{"formula": "pristine W(110) compared with an amorphous Si3N4 surface carrying 4.3 NH2 and 4.3 NH groups per nm²", "case": "initial uptake of tetraisopropoxohafnium after the inhibitor acetic acid (100 Pa; a layer with a one-molecule gap in each cell wherever it stays), precursor at 10 Pa", "xc": "transition-state theory on r2SCAN+rVV10 (no better than guessing on published processes)", "remark": "this method missed its lab check on sticking probabilities; first steps on ideal surfaces, not a film's selectivity; one patch of a glass that a learned potential made; the slab has a lower form; this approach missed its lab check on selectivity; uptake on W(110) is rough", "log10 of the ratio of the uptake rate on W(110) to that on Si3N4 at 150 °C": -21.1, "log10 of the ratio of the uptake rate on W(110) to that on Si3N4 at 250 °C": -17.1, "log10 of the ratio of the uptake rate on W(110) to that on Si3N4 at 350 °C": -14.4}